transition-state theory on rev-vdW-DF2//r2SCAN+rVV10 (no better than guessing on published processes) run on bare Ru(0001) versus methylated amorphous SiO2 (a model of SiOCH), with 2.8 Si-CH3 and 1.4 OH per nm², initial uptake of (1-ethyl-1,4-cyclohexadiene)(ethylbenzene)ruthenium after the inhibitor 3-hexyne (100 Pa; a full layer wherever it stays), p_precursor = 10 Pa (remark: this method missed its lab check on sticking probabilities; first steps on ideal surfaces, not a film's selectivity; one patch of a glass that a learned potential made; the limits are for a further step that takes 1 s or no time; the slab may have a lower form; this approach missed its lab check on selectivity; uptake on Ru(0001) is rough; uptake on SiOCH may be too low) finished: lower bound on log10 of the ratio of uptake rates, Ru(0001) to SiOCH, at 150 °C = -80.7, lower bound on log10 of the ratio of uptake rates, Ru(0001) to SiOCH, at 250 °C = -64.8, lower bound on log10 of the ratio of uptake rates, Ru(0001) to SiOCH, at 350 °C = -54.0, upper estimate of log10 of the uptake rate on Ru(0001) relative to SiOCH at 150 °C = -78.2, upper estimate of log10 of the uptake rate on Ru(0001) relative to SiOCH at 250 °C = -60.2, upper estimate of log10 of the uptake rate on Ru(0001) relative to SiOCH at 350 °C = -48.7